Computed values

| Formula | Space group | Case | Theory | Remark | Result |
|---|---|---|---|---|---|
| anatase TiO2 (I41/amd) with Si on 6.25% of the Ti sites (1.8×10²¹ cm⁻³) | - | periodic array of neutral dopants, at the undoped r2SCAN lattice, no spin-orbit coupling | LAK on r²SCAN geometries | not checked against measurements | shift on doping of the lowest level into which the valence band edge splits -0.037 eV; spectral weight of the lowest level into which the valence band edge splits 54 %; shift on doping of the second-lowest level into which the valence band edge splits 0.216 eV; spectral weight of the second-lowest level into which the valence band edge splits 41 % |
| monoclinic hafnia | P2₁/c | hafnium–oxygen divacancy, O site with Hf coordination number 3 and average bond distance 2.08 Å, supercell moment 0 μB for charge 0, 1 μB for charge -1, metastable atomic arrangement for charge 0 | HSE06 + one-dimensional multiphonon theory | one charge is never the lowest (negative U); the carrier changes its orbital on the way; one vibration describes it poorly; the host also self-traps holes; other routes probably dominate; such values missed their lab check badly, and real capture can be far faster | direct multiphonon capture cross-section at 300 K (hole capture at charge -1) 1e-23 cm²; direct multiphonon capture cross-section at 450 K (hole capture at charge -1) 1.9e-21 cm²; direct multiphonon capture coefficient at 300 K (hole capture at charge -1) 6.6e-17 cm³/s; activation energy of the capture cross-section near 300 K (hole capture at charge -1) 0.40 eV |
| isolated GaN(0001) slab of 6 cation planes built from the P6_3mc wurtzite phase | - | 2×2 slab, positive and negative faces covered with NH₂⁻ and H⁺, respectively, at 2 per 35 Å² each | r²SCAN+rVV10 | not checked against measurements | spacing between cation layers 1 and 2 (counted from the polarization's positive face) 2.581 Å; spacing between cation layers 2 and 3 (counted from the polarization's positive face) 2.585 Å; spacing between cation layers 3 and 4 (counted from the polarization's positive face) 2.578 Å; spacing between cation layers 4 and 5 (counted from the polarization's positive face) 2.578 Å; spacing between cation layers 5 and 6 (counted from the polarization's positive face) 2.583 Å |
| gaseous HNEt2 | - | name: diethylamine | G0W0@ωB97X-D3(BJ)//ωB97X-D3(BJ) | - | binding energy of occupied level 1 (counted from the highest, with levels of like energy grouped) 8.9 eV; binding energy of occupied level 2 (counted from the highest, with levels of like energy grouped) 12.3 eV; binding energy of occupied level 3 (counted from the highest, with levels of like energy grouped) 12.3 eV; binding energy of occupied level 4 (counted from the highest, with levels of like energy grouped) 12.6 eV; binding energy of occupied level 5 (counted from the highest, with levels of like energy grouped) 13.1 eV; binding energy of occupied level 6 (counted from the highest, with levels of like energy grouped) 13.4 eV |